Calculated properties

Hf3TiS2Se6 in P3m1
functional: HSE06+D3(BJ)
calculated widest band gap in the vicinity of the Fermi level: 0.582 eV
calculated ε(lowest unoccupied) − ε(highest occupied): 0.582 eV

(110)-oriented BiPdCa surface in F-43m, t$_{film}$ = 4.7 Å
functional: optB88-vdW
average DOS within approximately ±0.2 eV of the Fermi level: 0.920 states/eV per atom

primitive tetragonal Rh$_{4}$YB$_{4}$, B-site N (NB), site fraction 1/16
functional: MS-B86bl
average DOS within approximately ±0.4 eV of the Fermi level: 0.377 states/eV per atom

beta-potassium silanide, neutral native H interstitial (H$_{\mathrm{i}}$), pure-element reservoirs, 40-atom supercell
functional: r2SCAN meta-GGA
E$_{f}$: 0.84 eV

MnSnSe4 in P-1
functional: LDA+SOC
average DOS within approximately ±0.4 eV of the Fermi level: 0.447 states/eV per atom
largest on-site spin moment: 2.842 Bohr magnetons
maximum absolute local orbital moment: 0.037 Bohr magnetons

21R-silicon carbide, C-site Se (SeC) (site 1 of 7), with 14.3% selenium
functional: DFT-LDA
remark: doubtful
total spin magnetic moment of the cell: 0.076 Bohr magnetons
largest on-site spin moment: 0.037 Bohr magnetons

hexagonal gadolinium indate, In-site Ag (AgIn), site fraction 1/6
functional: DFT (PBEsol)
calculated widest band gap in the vicinity of the Fermi level: 1.005 eV
calculated ε(lowest unoccupied) − ε(highest occupied): 0.724 eV

Sc4InAlN6 in Pm, neutral N vacancy (next to 2 Al, 1 In and 3 Sc), 24-atom cell, from the pure elements
functional: optB88-vdW
remark: doubtful: it includes the strain energy of another functional's geometry
E$_{f}$: 3.68 eV

HfTiPt2S8 in P2/m
functional: PET-OMat-S+D3(BJ) (machine-learned potential)
cell volume per atom: 19.2 Å³ per atom

GaNiHf in P-62m
functional: DFT (PBEsol)
average DOS within approximately ±0.4 eV of the Fermi level: 0.415 states/eV per atom

TiW2Mo4Al in R-3m, neutral Ti vacancy, 32-atom cell
functional: r2SCAN+rVV10+SOC
average DOS within approximately ±0.4 eV of the Fermi level: 0.805 states/eV per atom

Rh$_{4}$Cr$_{3}$ in C2/m
functional: HSE12
calculated E$_{g}$: 0.00 eV